Task: estimate the PBEsol result for Sn5Si8C (space group R3m).
Answer: density of states N(E) averaged over approximately EF ± 0.4 eV 0.196 states/eV per atom

Q: What does TM give for VAgCd2 (space group P4/mmm)?
A: The density of states N(E) averaged over approximately EF ± 0.4 eV is 0.566 states/eV per atom and the largest on-site spin moment is 2.545 Bohr magnetons.

Task: estimate the HISS result for HfTiCo2B6 (space group C2/m) (at 10 GPa).
Answer: density of states N(E) averaged over approximately EF ± 0.4 eV 0.118 states/eV per atom

Task: estimate the optB88-vdW result for Ni2Cu4Al9 (space group P-3m1) (at 5 GPa).
Answer: density of states N(E) averaged over approximately EF ± 0.4 eV 0.231 states/eV per atom

Task: estimate the r2SCAN result for Mg3RhO6 (space group R-3) (remark: doubtful: a missing or small moment may come from starting with too little spin, or none).
Answer: density of states N(E) averaged over approximately EF ± 0.4 eV 0.633 states/eV per atom

Q: What does PBEsol give for Pb3Nb2TiO9 (space group P-3m1) (on the lattice of Ba3Nb2TiO9)?
A: The density of states N(E) averaged over approximately EF ± 0.4 eV is 0.326 states/eV per atom, the VRH shear modulus G is 52.23 GPa, the Young's modulus (Voigt–Reuss–Hill average) is 141.5 GPa, the c11 is 229.3 GPa, the c12 is 126.4 GPa and the c13 is 136.0 GPa.

Q: What does vdW-DF2 give for Ni3AuSn2 (space group P6_3/mmc)?
A: The density of states N(E) averaged over approximately EF ± 0.4 eV is 0.532 states/eV per atom.

Q: What does r2SCAN give for Fe5Ge2 (space group Ibam) (+1% biaxial strain in the (001) plane) (remark: doubtful: it relaxed to a cell whose proportions differ from the given one's by over 8%)?
A: The density of states N(E) averaged over approximately EF ± 0.4 eV is 0.579 states/eV per atom, the spin polarization around the Fermi energy is -40.85 %, the largest on-site spin moment is 2.835 Bohr magnetons, the energy relative to the unstrained structure is 2.225 meV atom⁻¹ and the average in-plane normal stress (+ tensile, − compressive) is 2.711 GPa.

Q: What does optB88-vdW give for YSn3 (space group I4/mmm)?
A: The density of states N(E) averaged over approximately EF ± 0.4 eV is 0.466 states/eV per atom.

Q: What does r2SCAN+D3(BJ) give for Zr2Pt2Se7Te (space group P3m1) (+1.2% shear strain between [1-100] and [11-20])?
A: The density of states N(E) averaged over approximately EF ± 0.4 eV is 0.181 states/eV per atom, the energy relative to the unstrained structure is 0.530 meV atom⁻¹ and the shear stress σs is 0.591 GPa.

Task: estimate the PBEsol result for La4Bi3Te (space group P2/c).
Answer: density of states N(E) averaged over approximately EF ± 0.4 eV 0.364 states/eV per atom, VRH shear modulus G 29.18 GPa, Young's modulus (Voigt–Reuss–Hill average) 74.39 GPa, maximum zone-centre vibrational frequency of the computational cell 132.3 1/cm, configurational energy (I4/mmm ordering taken as zero) 2.034 meV atom⁻¹ and Poisson's ratio νH in the Hill approximation 0.275

Q: What does PBEsol give for WMo3O8 (space group Immm)?
A: The density of states N(E) averaged over approximately EF ± 0.4 eV is 0.302 states/eV per atom.